DFT results

Task: estimate the DFT (r2SCAN) result for silicon (space group Fd-3m) substitutionally doped with zinc to 3.9×10²⁰ atoms/cm³ (0.781 atomic percent) (periodic dopants in the neutral charge state, lattice vectors of the r2SCAN-relaxed undoped host) (remark: not checked against measurements).
Answer: calculated lattice-strain component of ΔE$_g$ upon doping 0.001 eV